Computed values

Formula & Symmetry & Functional & Result \\
\hline
Cu$_{6}$Au$_{3}$Ga & P2$_{1}$/m & r2SCAN & Cu 3d PDOS per atom integrated over occupied states 9.8; mean energy of the filled copper 3d states measured from the Fermi level -2.90 eV; Au 5d PDOS per atom integrated over occupied states 9.7; mean energy of the filled gold 5d states measured from the Fermi level -4.95 eV; Ga 4s PDOS per atom integrated over occupied states 1.3; mean energy of the filled gallium 4s states measured from the Fermi level -7.00 eV \\
Ca2BiHfO6 & R3 & r2SCAN & Bi 6s PDOS per atom integrated over occupied states 1.5; occupied Bi 6s band center relative to the valence band maximum -8.83 eV; Bi 6p PDOS per atom integrated over occupied states 1.3; occupied Bi 6p band center relative to the valence band maximum -4.82 eV; Hf 5d PDOS per atom integrated over occupied states 1.8; occupied Hf 5d band center relative to the valence band maximum -3.87 eV \\
Sr$_{2}$LaInN & P4/mmm & r2SCAN+rVV10 & La 5d PDOS per atom integrated over occupied states 1.9; mean energy of the filled lanthanum 5d states measured from the Fermi level -1.69 eV; La 4f PDOS per atom integrated over occupied states 0.2; mean energy of the filled lanthanum 4f states measured from the Fermi level -1.38 eV; In 5s PDOS per atom integrated over occupied states 1.5; mean energy of the filled indium 5s states measured from the Fermi level -4.98 eV \\
CaNi$_{2}$O(PO$_{4}$)$_{2}$ & Pnma & r2SCAN+U & Ni 3d PDOS per atom integrated over occupied states 8.0; mean energy of the filled nickel 3d states measured from the Fermi level -3.31 eV; P 3p PDOS per atom integrated over occupied states 1.0; mean energy of the filled phosphorus 3p states measured from the Fermi level -5.49 eV; O 2p PDOS per atom integrated over occupied states 5.0; mean energy of the filled oxygen 2p states measured from the Fermi level -3.29 eV \\
VCrNi14 & P4/mmm & r2SCAN & V 3d PDOS per atom integrated over occupied states 3.9; mean energy of the filled vanadium 3d states measured from the Fermi level -2.83 eV; Cr 3d PDOS per atom integrated over occupied states 5.1; mean energy of the filled chromium 3d states measured from the Fermi level -2.30 eV; Ni 3d PDOS per atom integrated over occupied states 8.8; mean energy of the filled nickel 3d states measured from the Fermi level -2.26 eV \\
RaAg$_{2}$O$_{4}$ & I4$_{1}$/a & r2SCAN & Ag 4d PDOS per atom integrated over occupied states 9.1; occupied Ag 4d band center relative to the valence band maximum -4.10 eV; O 2p PDOS per atom integrated over occupied states 5.0; occupied O 2p band center relative to the valence band maximum -2.11 eV \\
Zn4InGaO7 & P63/mmc & r2SCAN & Zn 3d PDOS per atom integrated over occupied states 9.9; occupied Zn 3d band center relative to the valence band maximum -4.37 eV; In 5s PDOS per atom integrated over occupied states 0.5; occupied In 5s band center relative to the valence band maximum -4.90 eV; In 5p PDOS per atom integrated over occupied states 0.7; occupied In 5p band center relative to the valence band maximum -3.29 eV \\
β-K3AlF6 & I4/m & r2SCAN & K 3p PDOS per atom integrated over occupied states 6.0; occupied K 3p band center relative to the valence band maximum -9.71 eV; Al 3p PDOS per atom integrated over occupied states 0.5; occupied Al 3p band center relative to the valence band maximum -2.58 eV; F 2p PDOS per atom integrated over occupied states 5.8; occupied F 2p band center relative to the valence band maximum -1.28 eV \\